Ba2SrTi3O9 [Cmmm], at 4 GPa; PET-MAD-S 1.6 (machine-learned potential); volume 12.2 Å³/atom
CdI2-type HfS2, (0001) plane strained biaxially by +3%; DFT-LDA; volume 21.6 Å³/atom